DFT-PBEsol gives YAuOS (R-3m, #166) a heat of formation of -1.85 eV per atom.
DFT-PBEsol predicts that ordered In0.5Al0.5Zr3 (P4/mmm, #123) has a heat of formation of -0.31 eV per atom.